[HSE12s] Mo2N6TaW3 (#8): density of states within about 0.4 eV of the Fermi level = 0.408 states/eV per atom
[GGA-PBEsol] FeTi2 (#139), (100) face, slab thickness = 8.9 Å: surface energy = 2.6 J/m²
[GGA-PBEsol] Ir2CuO6 (P42/mnm): volume = 10 Å³ per atom
[GGA-PBEsol] RhRu3Y4 (#123), neutral Ru vacancy (V_Ru) (site 1 of 3), cell size N_atoms = 32: density of states within about 0.4 eV of the Fermi level = 0.727 states/eV per atom
[GGA-PBEsol] N5Ti2V2Zr (#139), (110) face, slab thickness = 8.5 Å: work function = 2.9 eV
[PBEsol+DMFT] CoF6Li2Na (#146): largest lasting moment of a d shell in the paramagnet = 3.820 μB, largest instantaneous moment of a d shell = 3.841 μB
[r²SCAN] NiWO4 (nickel tungstate) (#14), (010) face, slab thickness = 9.3 Å: ionization potential = 7.5 eV
[GAM] GaMg2Rh (#194), Pb at the Ga position (Pb_Ga), 1/8 substitution (remark: doubtful: it includes the strain energy of another functional's geometry): substitution energy = 1.1 eV
[SOGGA] CrIrMnSi, thin film exposing the (110) face, t ≈ 8 Å, outermost Cr atoms replaced with Ti (remark: doubtful): net magnetic moment = 0.6 μB per atom
[DD-r²SCANH] tetragonal zircon bismuth vanadate (#141): computed widest gap near the Fermi level = 4.170 eV, computed gap between filled and empty levels = 4.170 eV
[r²SCAN+rVV10] NiSn (P6/mmm), (10-11) surface, 8.3 Å film: work function = 4.8 eV
[PBEsol+D3(BJ)] AuCaInMg (#12) (remark: doubtful: it includes the strain energy of another functional's geometry): formation energy = -0.5 eV per atom